[r2SCAN+rVV10] Re on W's site beside O on Se's site in free-standing monolayer 2H-WSe2 (remark: not checked against measurements): formation energy when neutral (from hcp Re, O2 gas, bcc W and solid Se) = -0.06 eV